[r2SCAN with a full core hole] reduced-density amorphous InGaZnO4 (ρ = 4.75 g cm⁻³), O atom (neighbours In at 2.09 Å (which has 5 O), In at 2.12 Å (5 O), In at 2.15 Å (4 O); 2.46 Å from the defect) at an O vacancy (charge 0; the missing O was bonded to 3 In; nearest metals In at 1.7 Å, In at 1.9 Å, In at 2.0 Å, Zn at 3.1 Å and Zn at 3.4 Å), 1 eV broadening, energy scale calibrated to ZnO's measured peak (remark: such values missed their lab check; a learned potential made the glass): O K-edge onset energy (σ = 0.25 Mb) = 530.36 eV, O K-edge XAS centroid (528–548 eV) = 538.17 eV, O K-edge NEXAFS peak position (1st of 4) = 531.6 eV, absorption peak position E_peak at the O K edge (peak 2 of 4) = 534.5 eV, O K-edge photoabsorption peak location (no. 3 of 4) = 539.1 eV, O K-edge NEXAFS peak position (4th of 4) = 541.3 eV
[r2SCAN with half a core hole] amorphous ternary oxide containing gallium and zinc in a mole ratio of 1 to 2, O atom (neighbours Ga at 1.84 Å (which has 4 O), Zn at 1.87 Å (4 O), Zn at 1.99 Å (4 O); 2.63 Å from the defect) at an O vacancy (charge +2; the missing O was bonded to 1 Ga and 2 Zn; nearest metals Zn at 2.1 Å, Ga at 2.5 Å, Zn at 2.5 Å, Ga at 2.6 Å and Ga at 3.7 Å), 1 eV broadening, energy scale calibrated to ZnO's measured peak (remark: such values missed their lab check; a learned potential made the glass): O K-edge onset energy (σ = 0.25 Mb) = 532.22 eV, O K-edge XAS centroid (528–548 eV) = 538.95 eV, O K-edge NEXAFS peak position (1st of 3) = 536.4 eV, absorption peak position E_peak at the O K edge (peak 2 of 3) = 544.0 eV, O K-edge photoabsorption peak location (no. 3 of 3) = 547.5 eV
[LAK with a full core hole on r2SCAN geometries] a-InGaZnO (In:Ga:Zn = 2:3:1), O atom (neighbours Ga at 1.83 Å (which has 4 O), In at 2.12 Å (4 O), In at 2.13 Å (4 O); 2.69 Å from the defect) at an O vacancy (charge 0; the missing O was bonded to 3 In; nearest metals In at 1.4 Å, In at 2.1 Å, In at 2.2 Å, Ga at 3.1 Å and Zn at 3.3 Å), 1 eV broadening, energy scale calibrated to ZnO's measured peak (remark: such values missed their lab check; a learned potential made the glass): O K-edge onset energy (σ = 0.25 Mb) = 531.17 eV, O K-edge XAS centroid (528–548 eV) = 538.31 eV, O K-edge NEXAFS peak position (1st of 4) = 531.9 eV, absorption peak position E_peak at the O K edge (peak 2 of 4) = 534.6 eV, O K-edge photoabsorption peak location (no. 3 of 4) = 536.2 eV, O K-edge NEXAFS peak position (4th of 4) = 543.8 eV